First-principles data

Rb2SeO3 in P321, trigonal; r2SCAN shifted to the HSE06 gap; n(E ⊥ c) at 589 nm: 1.69; RI at 589 nm (along c): 1.60
Sr4TaVO8 in Cmmm, orthorhombic; r2SCAN+U shifted to the HSE06 gap; refractive index at 589 nm for light polarized along a: 2.04; b-axis refractive index at 589 nm: 2.02; RI at 589 nm (along c): 2.05
CaCuN in Cmcm, orthorhombic; r2SCAN shifted to the HSE06 gap; refractive index at 589 nm for light polarized along a: 2.34; b-axis refractive index at 589 nm: 2.84; RI at 589 nm (along c): 3.37
KLiMgO2 in C2/m, monoclinic; r2SCAN shifted to the HSE06 gap; b-axis refractive index at 589 nm: 1.64; refractive index at 25° from [001] at a wavelength of 589 nm: 1.66; RI at 589 nm (vibration direction 55° from a): 1.68
NaUCl5 in C2/c, monoclinic; r2SCAN+U shifted to the HSE06 gap; refractive index at 5° from [001] at a wavelength of 589 nm: 1.67; b-axis refractive index at 589 nm: 1.73; n(589 nm) nearly ⊥ bc: 1.74
Ca5AgO6 in C2/m, monoclinic; r2SCAN shifted to the HSE06 gap; refractive index at 26° from [001] at a wavelength of 589 nm: 1.86; RI at 589 nm (vibration direction 48° from a): 2.29; b-axis refractive index at 589 nm: 2.37
RbSn(SO4)2 in P-3; r2SCAN shifted to the HSE06 gap; n(E ⊥ c) at 589 nm: 1.72; RI at 589 nm (along c): 1.76
BaLaCuCmO5 in Cmmm; r2SCAN shifted to the HSE06 gap; refractive index at 589 nm for light polarized along a: 2.17; b-axis refractive index at 589 nm: 2.11; RI at 589 nm (along c): 2.17
Ba4CaCu2O6(CO3) in Amm2, orthorhombic; r2SCAN shifted to the HSE06 gap (remark: Its Cu is formally divalent, but has no moment here. Opposed spins weren't tried, and may lie lower and have a far wider gap, so this state and its values may be false); refractive index at 589 nm for light polarized along a: 1.92; b-axis refractive index at 589 nm: 2.03; RI at 589 nm (along c): 2.05
Rb2AgNbO4 in I-4, tetragonal; r2SCAN shifted to the HSE06 gap; n(E ⊥ c) at 589 nm: 1.84; RI at 589 nm (along c): 1.82
LaGdCu2O2Se2 in P4mm, tetragonal; r2SCAN shifted to the HSE06 gap; n(E ⊥ c) at 589 nm: 2.89; RI at 589 nm (along c): 2.73
C2H14F4N2O2V in P-1, triclinic; r2SCAN+U+rVV10 shifted to the HSE06 gap; index of refraction at 12° to the b-axis for a wavelength of 589 nm: 1.50; n(589 nm) nearly ⊥ bc: 1.52; refractive index at 32° from [001] at a wavelength of 589 nm: 1.63
RbMn(SeO4)2 in P-1; r2SCAN shifted to the HSE06 gap; refractive index at 23° from [001] at a wavelength of 589 nm: 1.74; RI at 589 nm (vibration direction 33° from a): 1.78; index of refraction at 59° to the b-axis for a wavelength of 589 nm: 1.85
Mg2Al4Si5O18 in P1, triclinic; r2SCAN shifted to the HSE06 gap; n(589 nm) nearly ⊥ bc: 1.51; index of refraction at 10° to the b-axis for a wavelength of 589 nm: 1.52; refractive index approximately perpendicular to (001) at a wavelength of 589 nm: 1.52
Rb2RuBr2Cl4 in I4/mmm, tetragonal; r2SCAN+rVV10 shifted to the HSE06 gap; n(E ⊥ c) at 589 nm: 1.93; RI at 589 nm (along c): 1.84
Li7SbO6 in P1, triclinic; r2SCAN shifted to the HSE06 gap; refractive index at 55° from [001] at a wavelength of 589 nm: 1.72; index of refraction at 16° to the b-axis for a wavelength of 589 nm: 1.73; RI at 589 nm (vibration direction 55° from a): 1.73
Zr11VO24 in P1, triclinic; r2SCAN+U shifted to the HSE06 gap; refractive index at 46° from [001] at a wavelength of 589 nm: 2.09; RI at 589 nm (vibration direction 43° from a): 2.15; index of refraction at 28° to the b-axis for a wavelength of 589 nm: 2.16
C12H16Cl4N2O6Pd in P-1, triclinic; r2SCAN+rVV10 shifted to the HSE06 gap; refractive index at 44° from [001] at a wavelength of 589 nm: 1.61; RI at 589 nm (vibration direction 31° from a): 1.94; index of refraction at 18° to the b-axis for a wavelength of 589 nm: 1.96
Sb5O7I in P21/c; r2SCAN+rVV10 shifted to the HSE06 gap; RI at 589 nm (vibration direction 14° from a): 2.32; b-axis refractive index at 589 nm: 2.32; refractive index at 45° from [001] at a wavelength of 589 nm: 2.37 [experiment: refractive index = 2.3 (2MC (alpha), n2, second main vibration direction in the a-c plane)]
Sr5Sb4 in Cmce, orthorhombic; r2SCAN+rVV10 shifted to the HSE06 gap; refractive index at 589 nm for light polarized along a: 3.60; b-axis refractive index at 589 nm: 3.55; RI at 589 nm (along c): 3.68
C10H12N2O2 in P2_1, monoclinic; r2SCAN+rVV10 shifted to the HSE06 gap; refractive index at 34° from [001] at a wavelength of 589 nm: 1.66; b-axis refractive index at 589 nm: 1.83; RI at 589 nm (vibration direction 22° from a): 1.97
C6O2F4 in P2_1/c, monoclinic; r2SCAN+rVV10 shifted to the HSE06 gap; RI at 589 nm (vibration direction 13° from a): 1.61; refractive index at 32° from [001] at a wavelength of 589 nm: 1.97; b-axis refractive index at 589 nm: 2.33
RbCoBr2F in P2_1/m, monoclinic; r2SCAN+U+rVV10 shifted to the HSE06 gap; n(589 nm) nearly ⊥ bc: 1.77; refractive index at 4° from [001] at a wavelength of 589 nm: 1.81; b-axis refractive index at 589 nm: 1.85
BaCeCuS3 in Cmcm, orthorhombic; r2SCAN+rVV10 shifted to the HSE06 gap; refractive index at 589 nm for light polarized along a: 2.38; b-axis refractive index at 589 nm: 2.28; RI at 589 nm (along c): 2.39
Li2CuPdF6 in P1; r2SCAN shifted to the HSE06 gap; index of refraction at 52° to the b-axis for a wavelength of 589 nm: 1.62; RI at 589 nm (vibration direction 32° from a): 1.66; refractive index at 28° from [001] at a wavelength of 589 nm: 1.67
Zr3SnO8 in I-42m; r2SCAN shifted to the HSE06 gap; n(E ⊥ c) at 589 nm: 2.20; RI at 589 nm (along c): 2.11
LaMnCrO6 in P-31c, trigonal; r2SCAN+U shifted to the HSE06 gap; n(E ⊥ c) at 589 nm: 2.91; RI at 589 nm (along c): 2.77
KFeH4P4O14 in P-1, triclinic; r2SCAN+U+rVV10 shifted to the HSE06 gap; index of refraction at 15° to the b-axis for a wavelength of 589 nm: 1.60; RI at 589 nm (vibration direction 43° from a): 1.64; refractive index at 45° from [001] at a wavelength of 589 nm: 1.65
HgTiVI6 in P312; r2SCAN+U+rVV10 shifted to the HSE06 gap; n(E ⊥ c) at 589 nm: 3.05; RI at 589 nm (along c): 2.84
K2Fe2Br7 in P-1, triclinic; r2SCAN+U+rVV10 shifted to the HSE06 gap; refractive index at 33° from [001] at a wavelength of 589 nm: 1.88; RI at 589 nm (vibration direction 51° from a): 1.90; index of refraction at 38° to the b-axis for a wavelength of 589 nm: 1.92
Rb3Th2NpN6 in C2/m, monoclinic; r2SCAN shifted to the HSE06 gap; refractive index at 589 nm normal to the ab plane: 2.28; refractive index at 589 nm for light polarized along a: 2.76; b-axis refractive index at 589 nm: 2.76
WSeS in P-3m1, trigonal; r2SCAN+rVV10 shifted to the HSE06 gap; n(E ⊥ c) at 589 nm: 4.65; RI at 589 nm (along c): 3.13